First-principles data

Q: What does DFT (r2SCAN) give for an O atom (bonded to 2 In and 2 Zn at 1.98 to 2.18 Å) in amorphous phase of In-Ga-Zn-O with 1:1:2 cation stoichiometry (quenched structure 8, no defects) (remark: such values missed their lab check; a learned potential made the glass)?
A: The quadrupole coupling C_Q of ¹⁷O is -2.49 MHz and the field-gradient asymmetry η is 0.85.